Computed values

r2SCAN+rVV10 predicts that RhTe (rhodium monotelluride) in P63/mmc has an occupied Rh d-state mismatch relative to copper of 0.56 eV.
r2SCAN+rVV10 gives RhTe3 in P21/c an occupied Rh d-state mismatch relative to copper of 0.42 eV.
r2SCAN+rVV10 gives RhTe4 in Ccce an occupied Rh d-state mismatch relative to copper of 0.44 eV.
r2SCAN gives La2Rh5B4 in Fmmm an occupied Rh d-state mismatch relative to copper of 1.11 eV.
r2SCAN predicts that La3Rh5B3 in Pmm2 has an occupied Rh d-state mismatch relative to copper of 0.30 eV.